| compound | system | functional | d_avg of the bonds involved in the stretching mode [Å] |
|---|---|---|---|
| α-cristobalite SiO2(101) with 4.9 single silanols per nm² | band of the antisymmetric C-H stretch of CH3 bonded to Si (6 modes per cell) at the reacting site before the step O-SiMe3* + SiH(NMe2)3 → O-SiH(NMe2)2* + SiMe3(NMe2) (earlier: SiMe3(NMe2) binds at O-H and loses NMe2 as HNMe2), 1.6 nm² cell | PBEsol | 1.104 |